We ran r2SCAN+rVV10 on Cs3 La2 Sc1 Se6 (C2/m) and found that its hole mass (along a) is 0.78 m_e, its hole mass (along b) is 0.83 m_e and its hole mass (normal to the ab plane) is 4.3 m_e.

We ran r2SCAN meta-GGA on Cu1 F6 Sr1 Zn1 (C2) and found that its hole mass (at 2° from c) is 48 m_e.

We ran r2SCAN+rVV10 on Ag1 Br6 K1 Te1 (P312) and found that its hole mass (in the ab plane) is 4.5 m_e and its hole mass (along c) is 4.9 m_e.

We ran r2SCAN+rVV10 on C20H34N4O4S2 (P-1) and found that its hole mass (along [1−10]) is 5.9 m_e and its hole mass (at 3° from [110]) is 16 m_e.